Task: estimate the DFT (LDA) result for cobalt incorporated on the iron sublattice in FeNiSi₄ (iron nickel silicide) (R3̄m) (1 out of 4).
Answer: DOS within ~0.4 eV of EF 0.373 states/eV per atom

Task: estimate the DFT (LDA) result for HfTi₅N₆ (hafnium titanium nitride) (P1̄).
Answer: DOS within ~0.4 eV of EF 0.401 states/eV per atom

Task: estimate the DFT (LDA) result for neutral antisite platinum on the titanium sublattice in TiPtS₄ (titanium platinum sulfide) (P3̄m1) (24 atoms per supercell) (remark: doubtful: the average over energy may be far from the value at the Fermi level itself, and can even change the other way).
Answer: DOS within ~0.4 eV of EF 0.197 states/eV per atom

Task: estimate the DFT-PBE result for a neutral oxygen interstitial in RhIrO₄ (rhodium iridium oxide) (Cmmm) (24 atoms per supercell).
Answer: DOS within ~0.4 eV of EF 0.463 states/eV per atom